## amorphous Al2O3 with 7.2 OH/nm², reaction [C2H3O2]* + MoF6 → F* + [C2H3O2]MoF5* at a full inhibitor layer of acetic acid (bound by AcOH + OH* → C2H3O2* + H2O; 5.4 per nm²), less one molecule per cell,, 1.11 nm² supercell, gas pressure 10 Pa
transition-state theory on rev-vdW-DF2//r²SCAN+rVV10 results
remark: not checked against measurements; from a constrained structure, not a true saddle; one patch of a glass that a learned potential made; the product can fall back, so it assumes a further step that takes 1 s; the reference layer relaxed to a lower form; the slab has a lower form; with estimated vibrations
lg(r_net / s⁻¹) per site, competing pathways excluded, T = 250 °C: -16.0
lg(r_net / s⁻¹) per site, competing pathways excluded, T = 400 °C: -15.3
lg(r_net / s⁻¹) per site, competing pathways excluded, T = 550 °C: -14.8

## bare Mo(110) surface, reaction [C5H7O2]* + MoO2Cl2 → Cl* + [C5H7O2]MoO2Cl* at a full inhibitor layer of acetylacetone (enol) (bound by Hacac → C5H7O2* + ½ H2; 3.3 per nm²), 1.54 nm² supercell, gas pressure 10 Pa
transition-state theory on optB88-vdW//r²SCAN+rVV10 results
remark: not checked against measurements; an unconfirmed saddle; the adsorbed precursor is ionized, so this holds only at about one per cell; the product can fall back, so it assumes a further step that takes 1 s; with estimated vibrations
lg(r_net / s⁻¹) per site, competing pathways excluded, T = 250 °C: -10.0
lg(r_net / s⁻¹) per site, competing pathways excluded, T = 400 °C: -10.9
lg(r_net / s⁻¹) per site, competing pathways excluded, T = 550 °C: -11.5

## methylated amorphous SiO2 (a model of SiOCH), with 2.8 Si-CH3 and 1.4 OH per nm², carrying the product of Ru(chd)(CO)3 → Ru(chd)(CO)2* + CO, reaction Ru(chd)(CO)2* + H2 → Ru(chd)(CO)(H2)* + CO, 1.45 nm² supercell, gas pressure 10 Pa
transition-state theory on r²SCAN+rVV10 results
remark: not checked against measurements; an approximate top, which may be no true saddle; an unconfirmed saddle; one patch of a glass that a learned potential made; the slab may have a lower form; with estimated vibrations
lg(r_net / s⁻¹) per site, competing pathways excluded, T = 150 °C: -14.8
lg(r_net / s⁻¹) per site, competing pathways excluded, T = 250 °C: -11.5
lg(r_net / s⁻¹) per site, competing pathways excluded, T = 350 °C: -9.2
lg(r_net / s⁻¹) per site, competing pathways excluded, T = 450 °C: -7.6

## hydroxylated m-ZrO2(-111) slab carrying 4.5 bridging OH per nm², reaction HfCpCl3 → Hf(C5H5)Cl2* + Cl* (HfCpCl3 = trichloro(cyclopentadienyl)hafnium), 1.33 nm² supercell, gas pressure 10 Pa
transition-state theory on ωB97M-V//r²SCAN+rVV10 results
remark: r2SCAN+rVV10 missed its lab check on sticking probabilities; includes a rearrangement of the surface; the product can fall back, so it assumes a further step that takes 1 s
lg(r_net / s⁻¹) per site, competing pathways excluded, T = 150 °C: 2.2
lg(r_net / s⁻¹) per site, competing pathways excluded, T = 250 °C: 1.9
lg(r_net / s⁻¹) per site, competing pathways excluded, T = 350 °C: 1.5
lg(r_net / s⁻¹) per site, competing pathways excluded, T = 450 °C: 1.2

## amorphous HfO2 with 6.7 OH per nm², reaction O-[C6H11]* + Ru(EtCp)2 → O-Ru(EtCp)* + [C6H11]EtCp (Ru(EtCp)2 = bis(ethylcyclopentadienyl)ruthenium) at a full inhibitor layer of 3-hexyne (bound by hexyne + H* → C6H11*; 2.5 per nm²), 1.19 nm² cell, gas at 10 Pa
transition-state theory on r²SCAN+rVV10 results
remark: not checked against measurements; an unconfirmed saddle; one patch of a glass that a learned potential made; the separated products may be too high; with estimated vibrations
lg(r_net / s⁻¹) per site, competing pathways excluded, T = 150 °C: -36.4
lg(r_net / s⁻¹) per site, competing pathways excluded, T = 250 °C: -29.8
lg(r_net / s⁻¹) per site, competing pathways excluded, T = 350 °C: -25.3

## bare W(110), reaction HfCl4 → HfCl3* + Cl* at a full inhibitor layer of pyrrole (bound by pyrrole → C4H4N* + ½ H2; 4.7 per nm²), 1.48 nm² cell, gas at 10 Pa
transition-state theory on rev-vdW-DF2//r²SCAN+rVV10 results
remark: not checked against measurements; the product can fall back, so it assumes a further step that takes 1 s; with estimated vibrations
lg(r_net / s⁻¹) per site, competing pathways excluded, T = 150 °C: -20.4
lg(r_net / s⁻¹) per site, competing pathways excluded, T = 250 °C: -19.2
lg(r_net / s⁻¹) per site, competing pathways excluded, T = 350 °C: -18.3

## bare TiN(100) surface, reaction AlMe3 → AlMe2* + Me* (AlMe3 = trimethylaluminium), 1.16 nm² supercell, gas pressure 10 Pa
transition-state theory on rev-vdW-DF2//r²SCAN+rVV10 results
remark: this method missed its lab check on sticking probabilities; the product can fall back, so it assumes a further step that takes 1 s; with estimated vibrations
lg(r_net / s⁻¹) per site, competing pathways excluded, T = 150 °C: -13.2
lg(r_net / s⁻¹) per site, competing pathways excluded, T = 250 °C: -10.8
lg(r_net / s⁻¹) per site, competing pathways excluded, T = 350 °C: -10.4
lg(r_net / s⁻¹) per site, competing pathways excluded, T = 450 °C: -11.0

## amorphous Si3N4 with 4.3 NH2 and 4.3 NH per nm², reaction N-H* + RuCpEt(CO)2 → N-Ru(C5H5)(CO)2* + C2H6 (RuCpEt(CO)2 = dicarbonyl(cyclopentadienyl)(ethyl)ruthenium), 1.16 nm² cell, gas at 10 Pa
transition-state theory on optB88-vdW//r²SCAN+rVV10 results
remark: r2SCAN+rVV10 missed its lab check on sticking probabilities; its edge-sharing tetrahedra may be unusually reactive; one patch of a glass that a learned potential made; the slab has a lower form; with estimated vibrations
lg(r_net / s⁻¹) per site, competing pathways excluded, T = 150 °C: -16.6
lg(r_net / s⁻¹) per site, competing pathways excluded, T = 250 °C: -13.9
lg(r_net / s⁻¹) per site, competing pathways excluded, T = 350 °C: -12.1
lg(r_net / s⁻¹) per site, competing pathways excluded, T = 450 °C: -10.8

## bare Ru(0001) surface, reaction AlMe2(OiPr) → AlMe(OiPr)* + Me* (AlMe2(OiPr) = isopropoxodimethylaluminium), 1.01 nm² supercell, gas pressure 10 Pa
transition-state theory on rev-vdW-DF2//r²SCAN+rVV10 results
remark: this method missed its lab check on sticking probabilities; an upper limit; no saddle was found
lg(r_net / s⁻¹) per site, competing pathways excluded, T = 150 °C: 4.4
lg(r_net / s⁻¹) per site, competing pathways excluded, T = 250 °C: 4.3
lg(r_net / s⁻¹) per site, competing pathways excluded, T = 350 °C: 4.3
lg(r_net / s⁻¹) per site, competing pathways excluded, T = 450 °C: 3.5

## bare Pt(111) surface, reaction MoO2Cl2 → MoO2Cl* + Cl* at a full inhibitor layer of (dimethylamino)trimethylsilane (bound by SiMe3(NMe2) → SiC5H14N* + ½ H2; 1.8 per nm²), less one molecule per cell,, 1.67 nm² supercell, gas pressure 10 Pa
transition-state theory on rev-vdW-DF2//r²SCAN+rVV10 results
remark: not checked against measurements; an unconfirmed saddle; the product can fall back, so it assumes a further step that takes 1 s; with estimated vibrations
lg(r_net / s⁻¹) per site, competing pathways excluded, T = 250 °C: 2.9
lg(r_net / s⁻¹) per site, competing pathways excluded, T = 400 °C: -0.7
lg(r_net / s⁻¹) per site, competing pathways excluded, T = 550 °C: -2.9

## amorphous TiO2 with 4.1 OH/nm², reaction O-[C6H11]* + HfCl4 → O-HfCl3* + [C6H11]Cl at a full inhibitor layer of 3-hexyne (bound by hexyne + H* → C6H11*; 2.7 per nm²), less one molecule per cell,, 1.46 nm² supercell, gas pressure 10 Pa
transition-state theory on optB88-vdW//r²SCAN+rVV10 results
remark: not checked against measurements; from a constrained structure, not a true saddle; one patch of a glass that a learned potential made; the separated products may be too high; with estimated vibrations
lg(r_net / s⁻¹) per site, competing pathways excluded, T = 150 °C: -10.8
lg(r_net / s⁻¹) per site, competing pathways excluded, T = 250 °C: -6.2
lg(r_net / s⁻¹) per site, competing pathways excluded, T = 350 °C: -3.1

## wurtzite-type CoO(0001) surface with a bridging OH coverage of 5.7 nm⁻² (model of the native oxide of Co), reaction HfCl4 → HfCl3* + Cl* at a full inhibitor layer of aniline (bound by aniline + OH* → C6H6N* + H2O; 3.6 per nm²), 1.40 nm² supercell, gas pressure 10 Pa
transition-state theory on rev-vdW-DF2//r²SCAN+rVV10 results
remark: not checked against measurements; from a constrained structure, not a true saddle; its electronic state is in doubt; other bonds change too; the constraint may raise the top; this method nearly closes the oxide's gap; with estimated vibrations
lg(r_net / s⁻¹) per site, competing pathways excluded, T = 150 °C: 4.1
lg(r_net / s⁻¹) per site, competing pathways excluded, T = 250 °C: 3.9
lg(r_net / s⁻¹) per site, competing pathways excluded, T = 350 °C: 3.7

## bare Cu(111) surface, reaction SiMe2(C2H4CF3)(NMe2) → SiMe2(C2H4CF3)* + NMe2* (SiMe2(C2H4CF3)(NMe2) = (dimethylamino)dimethyl(3,3,3-trifluoropropyl)silane), 0.88 nm² supercell, gas pressure 10 Pa
transition-state theory on optB88-vdW//r²SCAN+rVV10 results
remark: r2SCAN+rVV10 missed its lab check on sticking probabilities; crowded by its periodic images; the product can fall back, so it assumes a further step that takes 1 s; with estimated vibrations
lg(r_net / s⁻¹) per site, competing pathways excluded, T = 150 °C: -11.9
lg(r_net / s⁻¹) per site, competing pathways excluded, T = 250 °C: -11.9
lg(r_net / s⁻¹) per site, competing pathways excluded, T = 350 °C: -12.4
lg(r_net / s⁻¹) per site, competing pathways excluded, T = 450 °C: -12.7

## amorphous MoO3 with an OH density of 4.1 nm⁻², as a model of native Mo oxide, reaction C3H9OSi* + H* → C3H10OSi at a full inhibitor layer of (dimethylamino)trimethylsilane (bound by SiMe3(NMe2) + H* → SiC3H9* + C2H7N; 2.7 per nm²), 1.46 nm² supercell
transition-state theory on optB88-vdW//r²SCAN+rVV10 results
remark: r2SCAN+rVV10 missed its lab check on layers' densities and losses; an approximate top, which may be no true saddle; one patch of a glass that a learned potential made; the loss may only thin the layer; with estimated vibrations
lg(r_net / s⁻¹) per site, competing pathways excluded, T = 150 °C: 1.0
lg(r_net / s⁻¹) per site, competing pathways excluded, T = 250 °C: 3.3
lg(r_net / s⁻¹) per site, competing pathways excluded, T = 350 °C: 5.0
lg(r_net / s⁻¹) per site, competing pathways excluded, T = 450 °C: 6.2

## amorphous Ta2O5 with 4.7 OH per nm², reaction O-H* + Ru(EtCp)(dmpd) → O-Ru(dmpd)* + EtCpH (Ru(EtCp)(dmpd) = (2,4-dimethylpentadienyl)(ethylcyclopentadienyl)ruthenium), 1.27 nm² cell, gas at 10 Pa
transition-state theory on rev-vdW-DF2//r²SCAN+rVV10 results
remark: this method missed its lab check on sticking probabilities; one patch of a glass that a learned potential made; the product can fall back, so it assumes a further step that takes 1 s; the saddle may be that of another motion; the slab has a lower form; with estimated vibrations
lg(r_net / s⁻¹) per site, competing pathways excluded, T = 150 °C: -6.9
lg(r_net / s⁻¹) per site, competing pathways excluded, T = 250 °C: -8.3
lg(r_net / s⁻¹) per site, competing pathways excluded, T = 350 °C: -9.1
lg(r_net / s⁻¹) per site, competing pathways excluded, T = 450 °C: -9.3

## bare Co(0001), reaction Ru(tmm)(CO)3 → C7H5O3Ru* + H* (by C-H scission; Ru(tmm)(CO)3 = tricarbonyl(trimethylenemethane)ruthenium) at a full inhibitor layer of (dimethylamino)trimethylsilane (bound by SiMe3(NMe2) → SiC5H14N* + ½ H2; 2.0 per nm²), 1.47 nm² cell, gas at 10 Pa
transition-state theory on optB88-vdW//r²SCAN+rVV10 results
remark: not checked against measurements; from a constrained structure, not a true saddle; the inhibitors move aside, over an unknown barrier; the top may be a constrained point on the way into the layer; with estimated vibrations
lg(r_net / s⁻¹) per site, competing pathways excluded, T = 150 °C: -1.0
lg(r_net / s⁻¹) per site, competing pathways excluded, T = 250 °C: -1.1
lg(r_net / s⁻¹) per site, competing pathways excluded, T = 350 °C: -1.2